First-principles data

1. AsSe<sub>2</sub> [No. 164]: r2SCAN, for the best-conducting or the mean polarisation (remark: above a zero of ε1 at 0.81 eV that is too damped to count) lowest plasmon energy (best-conducting or mean polarization) 8.12 eV
2. LiBe5NOF12 [#1]: r2SCAN+rVV10 shear modulus 15 GPa, Young's modulus of elasticity 38 GPa
3. Al<sub>16</sub>Ba<sub>8</sub>O<sub>31</sub> [No. 5], element: O: HSE06, with a core hole difference between the highest and lowest site-resolved oxygen 1s binding energies in HSE06 0.56 eV
4. magnesioferrite (magnesium ferrite), (310) facet: r2SCAN+U VBM depth below vacuum 5.70 eV
5. BCoO<sub>3</sub>(01-12) surface [No. 167], spin polarization neglected: r2SCAN E<sub>surf</sub> 1.80 J/m2
6. As<sub>2</sub>I<sub>12</sub>Mg<sub>3</sub>(0001) surface [No. 177]: r2SCAN VBM depth below vacuum 6.70 eV
7. fluorite-type CoSi2 [Fm-3m], spin-orbit: if heavy: isotropic Eliashberg theory in r2SCAN superconducting T<sub>c</sub> within the isotropic approximation to Eliashberg theory 0.4 K; vs measured: superconducting temperature = 1.22 K
8. BaLa<sub>2</sub>O<sub>5</sub>Zn [No. 140], temperature: 300: Boltzmann equation in PET-MAD, on a structure that the potential relaxed and DFT didn't average phonon thermal conductivity at 300 K from Boltzmann transport with an ML potential 2.48 W/(m·K), largest eigenvalue of the κ<sub>l</sub> tensor at 300 K (MLIP + BTE) 2.69 W/(m·K), Boltzmann-transport lattice thermal conductivity κ<sub>l</sub> along the poorest-conducting direction at 300 K from a machine-learned force field 2.38 W/(m·K), κ<sub>L</sub> anisotropy (max/min) at 300 K from the phonon BTE with an ML potential 1.13, isotopically pure mean κ<sub>L</sub> at 300 K (MLIP, BTE) 2.49 W/(m·K), mean relative phonon linewidth at 300 K (BTE, machine-learning potential) 3.52 %
9. BiCaSb<sub>2</sub>TeZn<sub>3</sub> [No. 164]: r2SCAN magnetic moment per atom 0.00 Bohr magnetons per atom
10. Cs<sub>2</sub>Te<sub>3</sub> [No. 36]: r2SCAN+rVV10 formation energy from the elements -0.92 eV/atom
11. N<sub>2</sub>ScZr [No. 194], wavelength: 633, thickness: 10: PBEsol lowest of the three principal plasma energies 3.65 eV, second-largest principal plasma energy ħω_p as a fraction of the largest 0.70, width of the transparency window above the lowest plasmon 0.20 eV, power reflection coefficient at 633 nm 35 %, −ε<sub>1</sub>/ε<sub>2</sub> at 633 nm 0.00, CIE L* 70
12. NiO<sub>6</sub>Pd<sub>3</sub> [No. 26]: r2SCAN+U largest local moment 1.41 μ_B, spontaneous magnetization 0.21 T, absolute spin polarisation at the Fermi level 90 %, magnetic energy difference ΔE = E<sub>other</sub> − E<sub>FM</sub> (lowest-energy other order) 4 meV per magnetic atom
13. Ge5Te6 [Cc], temperature: 300: Boltzmann equation in PET-MAD, on a structure that the potential relaxed and DFT didn't average phonon thermal conductivity at 300 K from Boltzmann transport with an ML potential 0.24 W/(m·K), largest eigenvalue of the κ<sub>l</sub> tensor at 300 K (MLIP + BTE) 0.27 W/(m·K), Boltzmann-transport lattice thermal conductivity κ<sub>l</sub> along the poorest-conducting direction at 300 K from a machine-learned force field 0.20 W/(m·K), κ<sub>L</sub> anisotropy (max/min) at 300 K from the phonon BTE with an ML potential 1.33, isotopically pure mean κ<sub>L</sub> at 300 K (MLIP, BTE) 0.24 W/(m·K), mean relative phonon linewidth at 300 K (BTE, machine-learning potential) 5.02 %
14. AsGaGe<sub>2</sub>Si<sub>4</sub> [No. 12]: r2SCAN shear modulus 59 GPa, Young's modulus of elasticity 141 GPa
15. Mg3Ta4ReAu4 [P4/mmm]: r2SCAN bulk elastic modulus 140 GPa
16. InO<sub>6</sub>Rh<sub>2</sub>Y [No. 26], gap: HSE06, wavelength: 193, period: 100, width: 30, height: 150: r2SCAN with the gap of HSE06, with independent particles film refractive index at 193 nm 2.34, film extinction coefficient at 193 nm 1.29